Computed values

At the WC level, GaRbTe2 (Ama2) shows an average electron effective mass of 0.71 m_e.